{"formula": "Ca₃Au₂Zn₉", "sg": "Immm, No. 71", "xc": "r2SCAN", "imaginary part of the interband dielectric function at 0.5 eV": 106, "imaginary part of the interband dielectric function at 0.75 eV": 64, "imaginary part of the interband dielectric function at 1 eV": 45, "imaginary part of the interband dielectric function at 1.25 eV": 37, "imaginary part of the interband dielectric function at 1.5 eV": 26, "imaginary part of the interband dielectric function at 2 eV": 15}
{"formula": "YNiCuSn", "sg": "F-43m", "xc": "r2SCAN", "imaginary part of the interband dielectric function at 3 eV": 11, "imaginary part of the interband dielectric function at 5 eV": 11}
{"formula": "CaLaMg4Ir2", "sg": "Amm2", "xc": "r2SCAN", "imaginary part of the interband dielectric function at 3 eV": 12, "imaginary part of the interband dielectric function at 5 eV": 4.1}
{"formula": "TaPd4Cu3", "sg": "I4/mmm", "xc": "r2SCAN", "imaginary part of the interband dielectric function at 0.5 eV": 36, "imaginary part of the interband dielectric function at 0.75 eV": 21, "imaginary part of the interband dielectric function at 1 eV": 27, "imaginary part of the interband dielectric function at 1.25 eV": 29, "imaginary part of the interband dielectric function at 1.5 eV": 40, "imaginary part of the interband dielectric function at 2 eV": 36}
{"formula": "ScZr₂In", "sg": "P4/mmm, No. 123", "xc": "r2SCAN", "imaginary part of the interband dielectric function at 0.5 eV": 65, "imaginary part of the interband dielectric function at 0.75 eV": 59, "imaginary part of the interband dielectric function at 1 eV": 42, "imaginary part of the interband dielectric function at 1.25 eV": 31, "imaginary part of the interband dielectric function at 1.5 eV": 34, "imaginary part of the interband dielectric function at 2 eV": 19}
{"formula": "SrYPd₁₀", "sg": "Pmmm, No. 47", "xc": "r2SCAN", "imaginary part of the interband dielectric function at 3 eV": 11, "imaginary part of the interband dielectric function at 5 eV": 5.5}
{"formula": "MoCrRh₂", "sg": "I4/mmm, No. 139", "xc": "r2SCAN", "imaginary part of the interband dielectric function at 3 eV": 30, "imaginary part of the interband dielectric function at 5 eV": 9.1}
{"formula": "Pt7InGe2", "sg": "I4/mmm", "xc": "r2SCAN", "imaginary part of the interband dielectric function at 0.5 eV": 68, "imaginary part of the interband dielectric function at 0.75 eV": 57, "imaginary part of the interband dielectric function at 1 eV": 29, "imaginary part of the interband dielectric function at 1.25 eV": 34, "imaginary part of the interband dielectric function at 1.5 eV": 31, "imaginary part of the interband dielectric function at 2 eV": 24}